TaO₂ (Pa3̄); PBEsol; incompressibility: 287 GPa